According to OFR2, TiCu3 (Pmmn) (-3% uniaxial strain along [010]) has a density of states N(E) averaged over approximately EF ± 0.2 eV of 0.654 states/eV per atom.
According to HSE12, MoRu (Pm-3m) has a density of states N(E) averaged over approximately EF ± 0.2 eV of 0.626 states/eV per atom, a spin polarisation near the Fermi level of 43.93 % and a largest atomic spin magnetic moment of 0.805 Bohr magnetons.
At the WC level, CoNi2Al3 (P-3m1) shows a density of states N(E) averaged over approximately EF ± 0.2 eV of 0.645 states/eV per atom.
According to HSE12s, Y3CuZn2 (P-3m1) has a density of states N(E) averaged over approximately EF ± 0.2 eV of 0.723 states/eV per atom.
According to HSE06, Hf2NbSi (P4/mmm) has a density of states N(E) averaged over approximately EF ± 0.2 eV of 0.547 states/eV per atom and an average band velocity magnitude at EF of 4.355 10⁵ m/s.
According to r2SCAN+SOC, La2PdIrMg4 (Amm2) has a density of states N(E) averaged over approximately EF ± 0.2 eV of 0.567 states/eV per atom.
At the r²SCAN level, TaVN (P-3m1) shows a density of states N(E) averaged over approximately EF ± 0.2 eV of 0.587 states/eV per atom, an unscreened plasma energy averaged over polarisation directions of 4.371 eV, a basal-plane Drude plasma energy ħω_p of 4.426 eV, a c-axis unscreened plasma energy of 4.259 eV, a direction-averaged ρλ of 11.88 10⁻¹⁶ Ω m² and a ρ0λ within the basal plane of 11.35 10⁻¹⁶ Ω m².
According to v2-sregTM, W2Rh (Fd-3m) has a density of states N(E) averaged over approximately EF ± 0.2 eV of 0.676 states/eV per atom.